DFT results

crystal & space group & case & method & result \\
\hline
orthorhombic ordered W0.5Mo0.5N & No. 26 & Ti_Mo defect, 1/8 substitution & PET-OMat-S (machine-learned potential) & substitution energy -2.20 eV \\
monoclinic ordered In0.25Ga0.5Al0.25Sb & No. 8 & - & GGA-PBE & longitudinal speed of sound in a polycrystal 3.897 km/s; transverse speed of sound in a polycrystal 2.241 km/s; elastic Debye temperature 234.4 K \\
tetragonal PbSnO2 & No. 129 & Sn_i^0 defect, 32-site supercell & DFT-LDA & computed gap between filled and empty levels 0.000 eV \\
Pt3Zn3Al2 & Pm & Pb substituting for Al (12-fold site), 1 in 8 & r2SCAN+SOC & density of states within about 0.4 eV of the Fermi level 0.283 states/eV per atom \\
monoclinic CuGaSSe & No. 9 & (010) facet, film thickness 3.8 Å & GGA-PBE & ionization energy 5.64 eV \\
PbSnPCl & R3m & Se substituting for P, 1 in 7 & GGA-PBEsol & lattice constant a 4.144 Å; lattice constant c 21.38 Å; mean distance from the doped site to its 6 nearest neighbours 2.990 Å; change in volume per atom 1.361 % \\
trigonal Li2SnN2 & No. 164 & (10-11) facet, film thickness 10.1 Å & GGA-PBE & electron affinity 2.61 eV \\
ScCoSi & Pnma & (010) surface, 5.9 Å film & GGA-PBEsol & density of states within about 0.2 eV of the Fermi level 0.684 states/eV per atom \\